MgZnO2 (I4_1/amd) | DFT-r2SCAN | V/N: 9.5 Å³ per atom
MgTaGe (P4/nmm) | MS1 | formation energy per atom: -0.25 eV/atom
Si2CN4 (Aea2) | PET-OMAD-S (machine-learned potential) | formation energy per atom: -0.76 eV/atom
Ta3TiN2 (P3m1) | DFT-r2SCAN | V/N: 13.1 Å³ per atom
LaScNi2Al2 (P-3m1) | DFT-HSE06 | formation energy per atom: -0.54 eV/atom
HfTiWPd (P4mm) | SevenNet-0 (machine-learned potential) | bulk modulus K: 167 GPa
Li3PSe4 (P-43m) | DFT-HSE06 | calculated minimum direct band gap: 3.259 eV | mh* (harmonic average over directions): 1.658 m_e | GH: 5.23 GPa | VRH Young's modulus: 13.33 GPa | elastic stiffness c11: 23.08 GPa | elastic stiffness c12: 3.21 GPa
BaCaZnBi2 (Cmc2_1), (001)-plane biaxial strain: +1% | PET-OMAD-S+D3(BJ) (machine-learned potential) | strain energy Es: 2.190 meV per atom | average in-plane stress (σxx + σyy)/2 (tensile > 0): 1.110 GPa